Calculated properties

## GeSbS3 [R-3]
optPBE-vdW results
remark: without LO-TO splitting
highest optical phonon frequency at Γ: 361 cm⁻¹

## Y2CBr2 [R-3m]
HSE06+D3 results
wavenumber of the lowest-lying optical phonon at the Brillouin zone centre (negative if imaginary): 78.04 cm⁻¹